Computed values

Calculations on the gas-phase reaction SiMe3(NiPr2) → SiMe3 + NiPr2 with a collision-limit estimate on r2SCAN-D4//PBE0-D3(BJ) (remark: not checked against measurements) yield a log10(k∞,max/s⁻¹) at 200 °C of -17.8, a log10(k∞,max/s⁻¹) at 300 °C of -11.2 and a log10(k∞,max/s⁻¹) at 400 °C of -6.6. Calculations on the gas-phase reaction [Mg(nPr)2]2 → 2 Mg(nPr)2 with a collision-limit estimate on ωB97M(2)//PBE0-D3(BJ) (remark: not checked against measurements) yield a log10(k∞,max/s⁻¹) at 200 °C of 7.9, a log10(k∞,max/s⁻¹) at 300 °C of 10.1 and a log10(k∞,max/s⁻¹) at 400 °C of 11.6. Calculations on the gas-phase reaction TiCp2Cl2 → TiCpCl2 + Cp with a collision-limit estimate on CCSD(T)//PBE0-D3(BJ) (remark: not checked against measurements) yield a log10(k∞,max/s⁻¹) at 200 °C of -6.9, a log10(k∞,max/s⁻¹) at 300 °C of -2.0 and a log10(k∞,max/s⁻¹) at 400 °C of 1.4. Calculations on the gas-phase reaction LuCl3 → LuCl2 + Cl with a collision-limit estimate on r2SCAN-D4//PBE0-D3(BJ) (remark: not checked against measurements) yield a log10(k∞,max/s⁻¹) at 200 °C of -39.1, a log10(k∞,max/s⁻¹) at 300 °C of -29.3 and a log10(k∞,max/s⁻¹) at 400 °C of -22.4. With a collision-limit estimate on r2SCAN-D4//PBE0-D3(BJ), we obtain for the gas-phase reaction WCl2(NMe2)4 → WCl2(NMe2)3 + NMe2 (remark: not checked against measurements) a log10(k∞,max/s⁻¹) at 200 °C of -0.8, a log10(k∞,max/s⁻¹) at 300 °C of 2.8 and a log10(k∞,max/s⁻¹) at 400 °C of 5.3. Calculations on the gas-phase reaction Si(OMe)3(dmp) → Si(OMe)3 + dmp (dmp: 3-dimethylaminopropyl) with a collision-limit estimate on ωB97M-V//PBE0-D3(BJ) (remark: not checked against measurements) yield a log10(k∞,max/s⁻¹) at 200 °C of -23.3, a log10(k∞,max/s⁻¹) at 300 °C of -15.5 and a log10(k∞,max/s⁻¹) at 400 °C of -10.0. With a collision-limit estimate on r2SCAN-D4//PBE0-D3(BJ), we obtain for the gas-phase reaction Nb(NEt2)5 → Nb(NEt2)4 + NEt2 (remark: not checked against measurements) a log10(k∞,max/s⁻¹) at 200 °C of 2.0, a log10(k∞,max/s⁻¹) at 300 °C of 5.5 and a log10(k∞,max/s⁻¹) at 400 °C of 7.9. With a collision-limit estimate on CCSD(T)//PBE0-D3(BJ), we obtain for the gas-phase reaction Mg(NCO)2 → Mg(NCO) + NCO (remark: not checked against measurements) a log10(k∞,max/s⁻¹) at 200 °C of -32.3, a log10(k∞,max/s⁻¹) at 300 °C of -23.4 and a log10(k∞,max/s⁻¹) at 400 °C of -17.2. Calculations on the gas-phase reaction Ti(NH2)4 → Ti(NH2)3 + NH2 with a collision-limit estimate on ωB97M-V//PBE0-D3(BJ) (remark: not checked against measurements) yield a log10(k∞,max/s⁻¹) at 200 °C of -19.6, a log10(k∞,max/s⁻¹) at 300 °C of -13.0 and a log10(k∞,max/s⁻¹) at 400 °C of -8.4. Calculations on the gas-phase reaction ZnMe2(NHMe2) → ZnMe2 + HNMe2 with a collision-limit estimate on ωB97M(2)//PBE0-D3(BJ) (remark: not checked against measurements) yield a log10(k∞,max/s⁻¹) at 200 °C of 12.6. Calculations on the gas-phase reaction SeHCl → SeCl + H with a collision-limit estimate on PBE0-D3(BJ) (remark: not checked against measurements) yield a log10(k∞,max/s⁻¹) at 200 °C of -16.3, a log10(k∞,max/s⁻¹) at 300 °C of -10.7 and a log10(k∞,max/s⁻¹) at 400 °C of -6.7. With a collision-limit estimate on ωB97M(2)//PBE0-D3(BJ), we obtain for the gas-phase reaction SeMe(SMe) → SeMe + SMe (remark: not checked against measurements) a log10(k∞,max/s⁻¹) at 200 °C of -8.5, a log10(k∞,max/s⁻¹) at 300 °C of -4.0 and a log10(k∞,max/s⁻¹) at 400 °C of -0.8. With a collision-limit estimate on ωB97M-V//PBE0-D3(BJ), we obtain for the gas-phase reaction W(PF3)5 → W(PF3)4 + PF3 (remark: not checked against measurements) a log10(k∞,max/s⁻¹) at 200 °C of -2.7, a log10(k∞,max/s⁻¹) at 300 °C of 0.9 and a log10(k∞,max/s⁻¹) at 400 °C of 3.5. With a collision-limit estimate on ωB97M(2)//PBE0-D3(BJ), we obtain for the gas-phase reaction ZrCl2(OH)2 → ZrCl2(OH) + OH (remark: not checked against measurements) a log10(k∞,max/s⁻¹) at 200 °C of -40.3, a log10(k∞,max/s⁻¹) at 300 °C of -30.3 and a log10(k∞,max/s⁻¹) at 400 °C of -23.3. With a collision-limit estimate on PBE0-D3(BJ), we obtain for the gas-phase reaction Bi(nPr)3 → Bi(nPr)2 + nPr (remark: not checked against measurements) a log10(k∞,max/s⁻¹) at 200 °C of -1.0, a log10(k∞,max/s⁻¹) at 300 °C of 2.8 and a log10(k∞,max/s⁻¹) at 400 °C of 5.5. With a collision-limit estimate on ωB97M-V//PBE0-D3(BJ), we obtain for the gas-phase reaction Ru(CO)4(py) → Ru(CO)4 + pyridine (py: pyridine) (remark: not checked against measurements) a log10(k∞,max/s⁻¹) at 200 °C of 7.0, a log10(k∞,max/s⁻¹) at 300 °C of 9.0 and a log10(k∞,max/s⁻¹) at 400 °C of 10.4. Calculations on the gas-phase reaction Cu(Me-amd)2 → Cu(Me-amd) + Me-amd (Me-amd: N,N'-dimethylacetamidinato) with a collision-limit estimate on ωB97M(2)//PBE0-D3(BJ) (remark: not checked against measurements) yield a log10(k∞,max/s⁻¹) at 200 °C of -9.4, a log10(k∞,max/s⁻¹) at 300 °C of -4.3 and a log10(k∞,max/s⁻¹) at 400 °C of -0.7. With a collision-limit estimate on r2SCAN-D4//PBE0-D3(BJ), we obtain for the gas-phase reaction AlEt2Cl → AlEtCl + Et (remark: not checked against measurements) a log10(k∞,max/s⁻¹) at 200 °C of -11.7, a log10(k∞,max/s⁻¹) at 300 °C of -6.1 and a log10(k∞,max/s⁻¹) at 400 °C of -2.2. Calculations on the gas-phase reaction Ru(Me-amd)2(CO)2 → Ru(Me-amd)2(CO) + CO (Me-amd: N,N'-dimethylacetamidinato) with a collision-limit estimate on ωB97M(2)//PBE0-D3(BJ) (remark: not checked against measurements) yield a log10(k∞,max/s⁻¹) at 200 °C of -1.4, a log10(k∞,max/s⁻¹) at 300 °C of 2.1 and a log10(k∞,max/s⁻¹) at 400 °C of 4.5. Calculations on the gas-phase reaction W(O)H4 → W(O)H3 + H with a collision-limit estimate on ωB97M-V//PBE0-D3(BJ) (remark: not checked against measurements) yield a log10(k∞,max/s⁻¹) at 200 °C of -12.0, a log10(k∞,max/s⁻¹) at 300 °C of -6.9 and a log10(k∞,max/s⁻¹) at 400 °C of -3.3. Calculations on the gas-phase reaction TiCl4(OH2) → TiCl4 + H2O with a collision-limit estimate on r2SCAN-D4//PBE0-D3(BJ) (remark: not checked against measurements) yield a log10(k∞,max/s⁻¹) at 200 °C of 12.8. Calculations on the gas-phase reaction PtCl2(tmeda) → PtCl2 + tmeda (tmeda: tetramethylethylenediamine) with a collision-limit estimate on ωB97M-V//PBE0-D3(BJ) (remark: not checked against measurements; spin-orbit coupling is treated only roughly) yield a log10(k∞,max/s⁻¹) at 200 °C of -14.9, a log10(k∞,max/s⁻¹) at 300 °C of -8.9 and a log10(k∞,max/s⁻¹) at 400 °C of -4.7. Calculations on the gas-phase reaction SnMe3(OEt) → SnMe3 + OEt with a collision-limit estimate on PBE0-D3(BJ) (remark: not checked against measurements) yield a log10(k∞,max/s⁻¹) at 200 °C of -16.2, a log10(k∞,max/s⁻¹) at 300 °C of -9.9 and a log10(k∞,max/s⁻¹) at 400 °C of -5.5. Calculations on the gas-phase reaction Ti(NMe2)3(OtBu) → Ti(NMe2)3 + OtBu with a collision-limit estimate on ωB97M-V//PBE0-D3(BJ) (remark: not checked against measurements; unsure, as CCSD(T) disagrees) yield a log10(k∞,max/s⁻¹) at 200 °C of -28.8, a log10(k∞,max/s⁻¹) at 300 °C of -20.4 and a log10(k∞,max/s⁻¹) at 400 °C of -14.4. With a collision-limit estimate on CCSD(T)//PBE0-D3(BJ), we obtain for the gas-phase reaction SiCl(OiPr)3 → Si(OiPr)3 + Cl (remark: not checked against measurements) a log10(k∞,max/s⁻¹) at 200 °C of -37.9, a log10(k∞,max/s⁻¹) at 300 °C of -28.2 and a log10(k∞,max/s⁻¹) at 400 °C of -21.4. Calculations on the gas-phase reaction Sc(OEt)3 → Sc(OEt)2 + OEt with a collision-limit estimate on ωB97M-V//PBE0-D3(BJ) (remark: not checked against measurements) yield a log10(k∞,max/s⁻¹) at 200 °C of -33.1, a log10(k∞,max/s⁻¹) at 300 °C of -24.0 and a log10(k∞,max/s⁻¹) at 400 °C of -17.7. With a collision-limit estimate on r2SCAN-D4//PBE0-D3(BJ), we obtain for the gas-phase reaction InHEt2 → InEt2 + H (remark: not checked against measurements) a log10(k∞,max/s⁻¹) at 200 °C of -14.4, a log10(k∞,max/s⁻¹) at 300 °C of -8.9 and a log10(k∞,max/s⁻¹) at 400 °C of -5.1. Calculations on the gas-phase reaction MnCp(vtms)(CO)2 → MnCp(CO)2 + SiMe3(vinyl) (vtms: vinyltrimethylsilane) with a collision-limit estimate on r2SCAN-D4//PBE0-D3(BJ) (remark: not checked against measurements; a ground state's spin is unsure) yield a log10(k∞,max/s⁻¹) at 200 °C of 5.0, a log10(k∞,max/s⁻¹) at 300 °C of 7.8 and a log10(k∞,max/s⁻¹) at 400 °C of 9.8. With a collision-limit estimate on PBE0-D3(BJ), we obtain for the gas-phase reaction CrO2(NEtMe)2 → CrO2(NEtMe) + NEtMe (remark: not checked against measurements) a log10(k∞,max/s⁻¹) at 200 °C of -3.4, a log10(k∞,max/s⁻¹) at 300 °C of 0.8 and a log10(k∞,max/s⁻¹) at 400 °C of 3.7. Calculations on the gas-phase reaction PH2(NHtBu) → PH2 + NHtBu with a collision-limit estimate on ωB97M(2)//PBE0-D3(BJ) (remark: not checked against measurements) yield a log10(k∞,max/s⁻¹) at 200 °C of -15.0, a log10(k∞,max/s⁻¹) at 300 °C of -9.0 and a log10(k∞,max/s⁻¹) at 400 °C of -4.9. With a collision-limit estimate on PBE0-D3(BJ), we obtain for the gas-phase reaction TiF(NMe2)3 → Ti(NMe2)3 + F (remark: not checked against measurements) a log10(k∞,max/s⁻¹) at 200 °C of -49.0, a log10(k∞,max/s⁻¹) at 300 °C of -37.5 and a log10(k∞,max/s⁻¹) at 400 °C of -29.3. With a collision-limit estimate on ωB97M-V//PBE0-D3(BJ), we obtain for the gas-phase reaction GaBr2 → GaBr + Br (remark: not checked against measurements) a log10(k∞,max/s⁻¹) at 200 °C of 0.1, a log10(k∞,max/s⁻¹) at 300 °C of 2.7 and a log10(k∞,max/s⁻¹) at 400 °C of 4.5.